{"compound": "Nb₃Co₃Ni₅", "space_group": "Cm, #8", "method": "PBE", "volume [Å³ per atom]": 12.5}
{"compound": "Si₃C", "space_group": "Imm2, #44", "method": "GFN1-xTB (tight binding)", "volume [Å³ per atom]": 16.2}
{"compound": "ordered LiMgAs₀.₇₅P₀.₂₅", "space_group": "P4̄3m, #215", "method": "PBEsol", "remark": "doubtful", "static dielectric constant": 12.2}
{"compound": "GeSi₅", "space_group": "Imm2, #44", "method": "r²SCAN", "theoretical smallest direct gap [eV]": 1.264}